crystal  case  theory  remark  result
initially bare Cu(100), after adsorbing 11.8 Cl per nm²  1.01 nm² cell  RPBE//r²SCAN+rVV10  a rebuilt layer, which a real surface needn't reach; r2SCAN+rVV10 missed its lab check on level shifts  work function 5.61 eV; change in work function from the unmodified surface 1.27 eV
amorphous InGaZnO<sub>4</sub>  O atom (bonded to 1 In and 2 Ga; to 2 In and 2 Ga without the defect; 2.82 Å from the defect) at an O vacancy holding one H (charge -1; as H on metal; the missing O was bonded to 3 In and 1 Zn; nearest metals Zn at 1.6 Å, In at 2.0 Å, In at 2.3 Å, In at 2.5 Å and Ga at 3.6 Å)  r²SCAN  not checked against measurements; a learned potential made the glass; metals trap two of the electrons, and in HSE06 such forms are almost never as stable as charge +1; without the cell's charged background, about 0.2 eV higher per unit of positive charge; with the core hole its sign may differ  initial-state O 1s binding-energy shift (relative to its element's mean in the defect-free film) -0.09 eV; initial-state O 1s binding-energy shift (relative to the same atom without the defect) -0.23 eV